Calculated properties

## Pca2_1 Hf₀.₅Zr₀.₅O₂ (010) slab in vacuum (6 cation layers), polar axis along c, alternating Hf and Zr planes, 2 H₂O adsorbed per 27 Å² surface cell on each side
r2SCAN+rVV10 results
remark: not checked against measurements
surface stress along the cell's 5.06 Å edge (positive if tensile): -0.96 N/m
surface stress perpendicular to the cell's 5.06 Å edge (positive if tensile): -1.43 N/m
magnitude of the shear surface stress along the cell's 5.06 Å edge: 0.20 N/m